Calculated properties

compound; symmetry; case; method; remark; result
indium monochloride; Pm-3m; -; DFT-HSE06; -; calculated energy gap 1.6 eV
Li5SbTe; P4/mmm; -; r2SCAN+rVV10; -; "G-modulus 25 GPa; modulus of elasticity 60 GPa"
Ge2SeS2; P21/c; -; DFT-r2SCAN; -; "volumetric mass density 3.53 g/cm^3; E_compound − E_competing phases 35 meV per atom; crystal binding energy relative to isolated atoms 3.54 eV per atom"
CuNbO4; P2/c; -; DFT-HSE06; -; calculated energy gap 1.5 eV
Ni(HNO3)(NO3)2; Pc; -; r2SCAN+U+rVV10; the magnetic order is undecided; total magnetic moment per atom 0.1 μ_B/atom
PbMg3Ti4O12; R-3; (0001) surface; DFT-r2SCAN; -; VBM depth below vacuum 5.5 eV
IrSiTe; C2/c; (1 1 -1) surface; r2SCAN+rVV10; -; surface energy 1.5 J/m2
MnTi3O8; P-4m2; -; DFT-HSE06; -; calculated energy gap 1.6 eV
Mg2Ni2Ta2O9; P-3c1; -; r2SCANh; -; V/N 11 Å³ per atom
AlSiC2; P-3m1; neutral V_Si; r2SCAN with the RPA's correction; -; RPA-corrected E_f(V_Si) 4.48 eV
Rb3GdSc2O6; C2/m; -; PBEsol, at the ground state's structure; -; estimated depth of the Ce³⁺ 5d level below the conduction band edge 0.23 eV
NiRu3Os6Cu6Zn2H2; P3m1; -; DFT-r2SCAN; -; "G-modulus 112 GPa; modulus of elasticity 289 GPa"
Na3Ga2(PO4)3; Ia-3d; -; DFT-r2SCAN; -; ΔE_f -2.4 eV per atom
CsPt2GaSe6; P2/m; -; r2SCAN+rVV10; -; V/N 29 Å³ per atom
SnP2S7; C2; -; HSE06+D3; -; "calculated direct gap E_g^dir 2.51 eV; calculated E_g (with SOC) 2.52 eV; volumetric mass density 2.66 g/cm^3; E_compound − E_competing phases 45 meV per atom"
Sc4Zr2Ti3Al19; Pmmm; (1 1 7) surface; DFT-r2SCAN; -; workfunction 4.3 eV